Computed values

the gas-phase ligand exchange Ir(acac)(cod) + SiH3N(CH3)2 → Ir(N(CH3)2)(cod) + SiH3OC(CH3)(CHC(CH3)(O)) (acac: acetylacetonate, cod: 1,5-cyclooctadiene) was studied in ωB97X-D3(BJ), where its Ir-N distance (new bond in the first product) equals 1.94 Å, its Ir-N Mayer bond order (new bond in the first product) equals 0.84 and its Hirshfeld charge on the Ir in the first product equals 0.25 e. the gas-phase ligand exchange Ir(Me-amd)(CO)2 + Zn(C2H5)2 → Ir(C2H5)(CO)2 + Zn(Me-amd)(C2H5) (Me-amd: N,N'-dimethylacetamidinate) was studied in ωB97X-D3(BJ), where its Ir-N distance (reacting bond in the first reactant) equals 2.08 Å, its Ir-N Mayer bond order (reacting bond in the first reactant) equals 1.02, its Hirshfeld charge on the Ir in the first reactant equals 0.06 e, its Zn-C distance (reacting bond in the second reactant) equals 1.96 Å, its Zn-C Mayer bond order (reacting bond in the second reactant) equals 0.97 and its Hirshfeld charge on the Zn in the second reactant equals 0.48 e.